First-principles data

Task: estimate the HSE06 ΔSCF result for a Zn atom (bonded to 4 O at 1.90 to 2.03 Å; 2.9 Å from the defect's centre; 5.3 Å into the amorphous InGaZn4O7 from the other interface) at interstitial H (charge +1; 6.9 Å into the amorphous InGaZn4O7 from the interface) in a stack of non-crystalline Al2O3 layer over a non-crystalline InGaZn4O7 underlayer (remark: atoms' shifts narrowly missed their lab check; one small model of the interface; atoms move off their sites).
Answer: ΔBE(Zn 2p) vs. the interior mean of defect-free amorphous InGaZn4O7 0.60 eV

Task: estimate the PBEsol on r2SCAN geometries result for vacancy-mediated iridium diffusion in Ni2Al3 (P-3m1) (substitutional on the Al site, paired with V_Al) (remark: not checked against measurements; the host rearranges differently round the pair and the lone vacancy; in the lowest pair an atom of Ni has filled the Al vacancy and left its own site empty).
Answer: solute–vacancy binding energy (positive = attractive) 0.57 eV

Task: estimate the LC-ωPBE-D3(BJ)/SMD//B3LYP-D4 result for the aqueous cleavage of the Al-As bond of AlCl2(H2O)-AsH2 (a cluster model of AlAs) by H3PO4 (3 further explicit waters, etchant at 1 mol/L, an alternative to the lowest path found, a path on which the metal first binds the new group) (remark: this method missed its lab check; the metal has fewer neighbors than in many solids, so may react far more easily than its film; the metal may hold too few waters; ωB97M-V's barriers on metals are below measured ones).
Answer: Δ‡G at 25 °C (greatest increase from the reactants or any preceding local minimum) 53.4 kJ mol⁻¹

Q: What does DFT-PBEsol give for the band of the antisymmetric Hf-O stretch of O bonded to two Hf (mixed with the bend of OH bonded to two Hf; one mode per cell) at the reacting site after the step O-H* + HfCp2Cl2 → O-Hf(C5H5)2Cl* + HCl on hydroxylated m-HfO2(-111) with 2.3 terminal and 2.3 bridging OH groups per nm² (supercell cross-section 1.3 nm²) (remark: the product may have lower forms)?
A: The average length of the bonds undergoing the stretching vibration is 1.967 angstrom.

Task: estimate the DFT-r2SCAN result for an In atom (bonded to 7 O at 2.13 to 2.59 Å) in amorphous In-Ga-Zn-O (In:Ga:Zn = 1:2:1) (no defects, quench #5) (remark: such values missed their lab check, which had only other elements; a learned potential made the glass; the sign means little, as η is near 1).
Answer: ¹¹⁵In quadrupolar coupling constant C_Q -198 MHz and electric field gradient asymmetry parameter 0.97

Task: estimate the DFT-HSE06 result for the F_O defect in amorphous In2O3 (remark: a learned potential made the glass; not checked against measurements; the sites that gave a value needn't be typical; some of the neutral vacancies are shallow in r2SCAN, and may ionise in a larger cell).
Answer: standard deviation over sites of the Fermi level, counted upwards from the conduction band minimum, at which the ion takes two electrons and parts into a neutral O vacancy and a distant ion (charge +1) 0.23 eV

Task: estimate the PW6B95-D3(BJ)//ωB97X-D3(BJ) result for O + Nb(CH3O)5 → OH + Nb(CH3O)4(HCHO) (abstraction, gas phase) (remark: the same calculation in ωB97M-V missed its lab check on activation energies).
Answer: ΔH‡(298 K) relative to separated reactants on the triplet surface -44.8 kJ mol⁻¹

Q: What does HISS give for near-interface Si_Hf in an a-HfO2/a-InGaZnO4 stack (depth in a-HfO2 = 2.6 Å, relative to interface 1) (remark: one site in one model; shallow levels aren't counted; includes a wider rearrangement of the stack)?
A: The energetically favored charge state with the Fermi level at the top of the valence band of amorphous InGaZnO4 is 2 e and the thermodynamically stable charge state for EF at the a-InGaZnO4 CBM is 0.00 e.